Simulation summary

BaZnGa in P63/mmc, #194, Ca dopant on a Ba site (Ca(Ba)), 1/8 substitution | DFT (LDA) (remark: doubtful: it includes the strain energy of another functional's geometry) | substitution energy E_sub 0.00 eV